BaCaMn$_{2}$Bi$_{4}$ in P4mm, No. 99, -2% (100) biaxial strain by PBEsol (remark: not the ground state) => spin polarisation near the Fermi level -12.47 %, largest spin moment on one atom 3.601 μB, energy relative to the unstrained cell 4.989 meV/atom, mean in-plane stress, positive in tension -1.371 GPa
Ag$_{6}$MnO$_{4}$ in P6$_{3}$mc, No. 186, lattice fixed to that of Na$_{6}$MnO$_{4}$ by PBEsol => spin polarisation near the Fermi level 4.70 %, largest spin moment on one atom 1.484 μB
CuFe7C2 in P4/mmm by LDA => spin polarisation near the Fermi level -24.47 %, largest spin moment on one atom 2.950 μB
CoSb$_{2}$Te$_{4}$, two-dimensional crystal, biaxially strained in plane by +0.75% by PBE => spin polarisation near the Fermi level 66.62 %, largest spin moment on one atom 0.931 μB, energy relative to the unstrained cell 0.852 meV/atom, mean in-plane stress, positive in tension 0.841 N/m
Sr$_{3}$Ru$_{2}$SnO$_{9}$ in P4/mmm, No. 123, -1% (110) biaxial strain by PBE => spin polarisation near the Fermi level -18.06 %, largest spin moment on one atom 1.401 μB, energy relative to the unstrained cell 2.636 meV/atom, mean in-plane stress, positive in tension -3.048 GPa
CrWN$_{2}$ in P-6m2, No. 187 by PBEsol (remark: doubtful) => spin polarisation near the Fermi level 16.23 %, largest spin moment on one atom 0.471 μB, energy relative to the P-62m order 52.53 meV/atom
HfVO$_{4}$ in Pmn2$_{1}$, No. 31 by PBEsol (remark: doubtful: differences from other cells or methods may come from unequal k-meshes, smearings or other settings) => spin polarisation near the Fermi level 93.98 %
Ba$_{2}$PrSbO$_{6}$ in Fm-3m, No. 225, +2.4% equibiaxial strain in (110), other strain components zero by PBEsol => spin polarisation near the Fermi level 100 %, largest spin moment on one atom 1.808 μB, energy relative to the unstrained cell 15.31 meV/atom, mean in-plane stress, positive in tension 6.434 GPa
WTi$_{3}$O$_{8}$ in C2/m, No. 12 by TPSS (remark: doubtful: the result may owe much to the strain of another method's geometry) => spin polarisation near the Fermi level 26.78 %, largest spin moment on one atom 0.583 μB
NbCrN$_{2}$ in P-6m2, No. 187 by PBE (remark: doubtful) => spin polarisation near the Fermi level 72.93 %
Sr$_{2}$ScReO$_{6}$ in Fm-3m, No. 225, +2.25% equibiaxial strain in (001), other strain components zero by PBEsol (remark: doubtful) => spin polarisation near the Fermi level 27.40 %, largest spin moment on one atom 0.550 μB
VMoS$_{2}$Se$_{2}$ in P3m1, No. 156, +1.5% (0001) biaxial strain by PBE+D3(BJ) => spin polarisation near the Fermi level -48.66 %, largest spin moment on one atom 0.728 μB, energy relative to the unstrained cell 5.388 meV/atom, mean in-plane stress, positive in tension 3.247 GPa
Bi$_{2}$RuFeO$_{6}$ in R3, No. 146, +1% (0001) biaxial strain by PBE => spin polarisation near the Fermi level 27.49 %, largest spin moment on one atom 3.571 μB
Li$_{4}$MnCo$_{3}$O$_{8}$ in R-3m, No. 166 by PBE (remark: doubtful: the average over energy may be far from the value at the Fermi level itself, and can even change the other way) => spin polarisation near the Fermi level -74.16 %
CrMoO$_{6}$ in P4/mmm, No. 123, lattice fixed to that of WMoO$_{6}$ by PBE (remark: doubtful) => spin polarisation near the Fermi level -49.26 %
TiCo in Pm-3m, No. 221, -4.5% equibiaxial strain in (001), other strain components zero by PBEsol (remark: not the ground state; doubtful) => spin polarisation near the Fermi level 5.12 %, largest spin moment on one atom 0.280 μB
MnHfPTe$_{2}$, two-dimensional crystal by RPBE (remark: doubtful) => spin polarisation near the Fermi level 4.42 %
CuCoAl2 in P4/mmm, on the lattice of TiCoAl2 by PBE (remark: doubtful) => spin polarisation near the Fermi level -2.08 %, largest spin moment on one atom 0.242 μB
Sr2ZrRuO6 in P4/mmm, at 4 GPa by RPBE => spin polarisation near the Fermi level -39.13 %
Sb$_{2}$TaMoO$_{8}$ in I-4, No. 82 by AM05 (remark: doubtful: the average over energy may be far from the value at the Fermi level itself, and can even change the other way) => spin polarisation near the Fermi level 37.84 %
Mo$_{3}$Cr$_{3}$Pb$_{2}$ in R32, No. 155 by PBEsol => spin polarisation near the Fermi level 22.93 %
HfTi$_{2}$VO$_{8}$ in Pmmm, No. 47, uniaxially strained by +2% along [001], zero transverse strain by PBE => spin polarisation near the Fermi level 90.82 %, largest spin moment on one atom 1.004 μB, energy relative to the unstrained cell 5.328 meV/atom, uniaxial stress, positive in tension 7.769 GPa
Ir3PdFe3 in R3 by PBEsol => spin polarisation near the Fermi level -8.13 %, largest spin moment on one atom 2.645 μB
VSiC$_{2}$ in P-4m2, No. 115 by r²SCAN (remark: doubtful) => spin polarisation near the Fermi level 96.65 %
YBaCuFeO$_{5}$ in P4mm, No. 99, -1.5% (001) biaxial strain by PBEsol (remark: doubtful) => spin polarisation near the Fermi level -24.07 %
Y$_{2}$MnAlO$_{6}$ in P4/mmm, No. 123 by LDA => spin polarisation near the Fermi level -79.99 %
Ba$_{2}$VRuO$_{6}$ in P4/mmm, No. 123, applied [100]–[001] shear of +1.2% by r²SCAN (remark: doubtful) => spin polarisation near the Fermi level 2.99 %
HfNi$_{5}$ in F-43m, No. 216, uniaxial [110] strain of +3% by PBE (remark: doubtful) => spin polarisation near the Fermi level -17.10 %, largest spin moment on one atom 0.203 μB
Ba2SnRuO6 in P4/mmm by PBE => spin polarisation near the Fermi level -21.38 %
La$_{2}$ZnVO$_{6}$ in P4/mmm, No. 123 by PBEsol => spin polarisation near the Fermi level 74.29 %, largest spin moment on one atom 0.770 μB
WReS$_{4}$ in P-6m2, No. 187, under 1 GPa by rVV10 => spin polarisation near the Fermi level 21.17 %, largest spin moment on one atom 0.332 μB
Ni$_{2}$SeTe in P-3m1, No. 164, lattice fixed to that of Cr$_{2}$SeTe by PW91 => spin polarisation near the Fermi level -4.74 %, largest spin moment on one atom 0.857 μB